Simulation summary

We ran DFT (LDA) on CsRb3Rh2Sb4 (space group Amm2) (remark: doubtful) and found that its density of states within about 0.2 eV of the Fermi energy is 0.517 states/eV per atom. When Sr2Mg2SiGe (space group Pmc2_1, no. 26) is calculated with AK13 (remark: doubtful), the index of refraction at 589 nm is 4.816. When Sc3FeS6 (scandium iron sulfide) (space group R-3, no. 148) is calculated with DFT-r2SCAN, the B0 is 80 GPa. We ran DFT-HSE06 on PdNiSb4 (palladium nickel antimonide) (space group P4/mmm, no. 123) (remark: doubtful: it includes the strain energy of another functional's geometry) and found that its E_form is -0.21 eV/atom. We ran DFT-r2SCAN on intermetallic Ru7Ir (space group P-6m2, no. 187) and found that its average volume per atom is 13.6 Å³/atom. When SnCd6S3Se4 (space group R3m, no. 160) is calculated with PET-OMAD-S (machine-learned potential) (remark: without LO-TO splitting), the highest-frequency Γ mode without LO–TO splitting is 237 cm^-1. When intermetallic Co2Pt2Cu (space group Imm2, no. 44) is calculated with EAM (force field), the average volume per atom is 12.6 Å³/atom. We ran PET-MAD-S 1.6 (machine-learned potential) on Fr2NiH4 (space group I4/mmm) (at 1.5 GPa) and found that its average volume per atom is 23.1 Å³/atom. We ran DFT-PBEsol on intermetallic SrPtGa6 (space group P4/mmm, no. 123) and found that its average volume per atom is 19.1 Å³/atom. When FePdSe4 (iron palladium selenide) (space group R-3, no. 148) is calculated with DFT-r2SCAN, the average volume per atom is 18.1 Å³/atom. We ran DFT (LDA) on 6R-TaS2 and found that its density of states within about 0.2 eV of the Fermi energy is 0.596 states/eV per atom. When C4H3RuO4P (space group Cc, no. 9) is calculated with rev-vdW-DF2 (remark: doubtful: it includes the strain energy of another functional's geometry), the E_form is -0.49 eV/atom. When Ti2ZrMoSe8 (space group C2/m) is calculated with DFT-r2SCAN, the density of states within about 0.4 eV of the Fermi energy is 0.307 states/eV per atom, the spin polarisation near the Fermi level is 51.33 % and the maximum spin magnetic moment on a single atom is 1.603 μB. When intermetallic FeIrPtGa (space group F-43m, no. 216) (keeping the FeIrNiGa lattice) is calculated with HSE12s, the density of states within about 0.2 eV of the Fermi energy is 0.622 states/eV per atom, the spin polarisation near the Fermi level is -55.47 % and the maximum spin magnetic moment on a single atom is 3.778 μB. We ran r²SCAN+D3(BJ) on MoTaS2Se2 (space group P-6m2, no. 187) and found that its density of states within about 0.2 eV of the Fermi energy is 0.455 states/eV per atom. When CdHg4Se3STe (space group C222_1, no. 20) ((010) plane strained biaxially by +2%, remaining dimensions unchanged) is calculated with DFT-r2SCAN, the mean nearest-neighbour distance is 2.674 Å, the shortest Te–neighbor distance in the first coordination shell is 2.846 Å and the longest Te bond length in the first coordination shell is 2.846 Å.